First-principles data

formula  symmetry  functional  remark  bulk modulus [GPa]
Nb5Bi  Cmmm  SevenNet-l3i5 (machine-learned potential)  doubtful: it relaxed to a cell whose proportions differ from the given one's by over 8%  158